Computed values

CuAu-ordered GaP0.5As0.5 [P-4m2], -3% equibiaxial strain in (001) by PBEsol => strain perpendicular to the (001) plane 2.625 %
NaAlTe2 [I4/mcm], -1.5% biaxial strain in the (001) plane by PBEsol => strain perpendicular to the (001) plane 0.441 %
tetragonal Cr3W2Ta3N4 [P4mm], +1.2% equibiaxial strain in (001) by PBE => strain perpendicular to the (001) plane -0.763 %
tetragonal Fe2CeDySi2 [P4mm], +0.5% equibiaxial strain in (001) by PBEsol => strain perpendicular to the (001) plane -0.351 %